Calculated properties

At the BEEF-vdW level, RhIn2 (No. 123) shows an E_form of -0.3 eV per atom. According to DFT-r2SCAN, RbCdInF6 (No. 149) has an E_form of -2.8 eV per atom. According to DFT-r2SCAN, Mg2CdHgZn2Te6 (No. 3) has an E_form of -0.5 eV per atom. At the SCAN level, TlCu2InCl6 (No. 148) (remark: doubtful: it includes the strain energy of another functional's geometry) shows an E_form of -1.0 eV per atom. According to DFT-r2SCAN, sodium triniobate (NaNb3O8) (No. 15) has an E_form of -2.8 eV per atom. At the DFT (LDA) level, CsBaSb (No. 129) shows an E_form of -0.8 eV per atom. According to MACE-MPA-0 (machine-learned potential), La4Pb3GeO4 (I4mm) has an E_form of -2.2 eV per atom. At the optB86b-vdW level, WTlOIBr3 (No. 8) (remark: doubtful: it includes the strain energy of another functional's geometry) shows an E_form of -1.1 eV per atom. According to r²SCAN-L, BaAg2SiS2Te2 (C2) (remark: doubtful: it includes the strain energy of another functional's geometry) has an E_form of -0.8 eV per atom. At the PET-OMAD-S (machine-learned potential) level, La4Ga2Sn3Ge3 (No. 5) shows an E_form of -0.6 eV per atom. According to DFT-HSE06, Nb2BAs (No. 194) has an E_form of -0.9 eV per atom. According to DFT-PBEsol, Sc2NiPd (No. 123) has an E_form of -0.7 eV per atom. According to rVV10, CdZn4Se4Te (R3m) (remark: doubtful: it includes the strain energy of another functional's geometry) has an E_form of -0.6 eV per atom. According to r²SCAN+rVV10, Ti2CuNi3Al2 (No. 115) has an E_form of -0.6 eV per atom. According to DFT-HSE06, KNa2TlBr3Cl (No. 6) has an E_form of -1.6 eV per atom. According to PET-OMat-S (machine-learned potential), NbRhCo3Ni (No. 160) has an E_form of -0.2 eV per atom.